DFT results

1. TaNbC2 (P4/mmm), +2% biaxial strain in the (110) plane: PBEsol volume 11.3 Å³/atom